DFT results

Calculations on Ruddlesden-Popper Ba2PbO4 (space group I4/mmm) (element: O, temperature: 1200, vacancies: 2) with PET-MAD corrected by r2SCAN, by classical dynamics (remark: from a line fitted to a curved Arrhenius plot) yield an Arrhenius barrier E_act for O diffusion at a vacancy fraction of 2% on O sites, by MD with a DFT-corrected force field of 0.65 eV. Calculations on tetragonal calcium titanium trioxide with PET-MAD corrected by r2SCAN, by classical dynamics yield an Arrhenius barrier E_act for O diffusion at a vacancy fraction of 2% on O sites, by MD with a DFT-corrected force field of 0.47 eV, a log₁₀ D*(O) (value or upper bound, 1200 K, 2% O vacancies, MD with a DFT-corrected MLIP) of -6.39 cm²/s and a log₁₀ σ_O (ionic, 1200 K, 2% of O sites vacant, value or upper limit) of -0.74 log₁₀ of S/cm. Calculations on anatase titanium(IV) oxide (element: O, temperature: 1200, vacancies: 2) with PET-MAD corrected by r2SCAN+U, by classical dynamics (remark: from a line fitted to a curved Arrhenius plot) yield an Arrhenius barrier E_act for O diffusion at a vacancy fraction of 2% on O sites, by MD with a DFT-corrected force field of -0.01 eV.